DFT results

| formula | symmetry | case | functional | remark | result |
|---|---|---|---|---|---|
| tetragonal-phase (P4mm) PbTiO<sub>3</sub>(001) with SrO-terminated SrRuO<sub>3</sub>(001) top and bottom contacts shorted together | - | 25 cation planes thick, ending in TiO2, cubic perovskite SrRuO3 strained to fit the film, abrupt single-domain model, at the interface that the polarization points toward | r²SCAN+rVV10 | not checked against measurements | areal density of Ti(film)–O(electrode) contacts 6.6 per nm²; minimum Ti(film)–O(electrode) interatomic distance d<sub>min</sub> 1.81 Å; avg. contact length, film Ti to electrode O 1.81 Å; areal density of O(film)–Sr(electrode) contacts 26.6 per nm²; minimum O(film)–Sr(electrode) interatomic distance d<sub>min</sub> 2.96 Å; avg. contact length, film O to electrode Sr 2.96 Å |
| SiCl* → Cl* + Si* on the Si-terminated C54-TiSi<sub>2</sub>(111) surface | - | - | rev-vdW-DF2 | this method missed its lab check | E<sub>TS</sub> − E<sub>IS</sub>, with the adsorbed reactant as initial state 0.44 eV |
| MgO | Fm-3m | O primary knock-on atom (PKA), 24.8 eV PKA bonded to 6 Mg, 184-atom supercell, 0 K, recoil along [-0.24 -0.73 1], 37° from the direction to a bonded neighbor, impact parameter 0.7 Å relative to the O atom 2.9 Å ahead, single trajectory | r2SCAN | not checked against measurements | excess energy of the relaxed damaged cell over the undamaged cell 9.94 eV |
| diamond-cubic Ge | Fd-3m | Li on Ge's site, charge -1, 2 unpaired electrons, no free-carrier scattering | PBEsol (partly with r²SCAN force constants) + T-matrix and Boltzmann transport | the same calculation in r2SCAN missed its lab check on dopants that give free carriers; leaves out scattering by the defect's spin or reorientation; rough, as it's largely extrapolated to long waves; rough, as its electronic state depends on the k-points; the host's gap nearly or wholly closes in this functional; rough, as an atom is too loosely held to be harmonic | κ<sub>lat</sub>(300 K) at a defect concentration of 1×10²¹ cm⁻³ 6.21 W/m-K |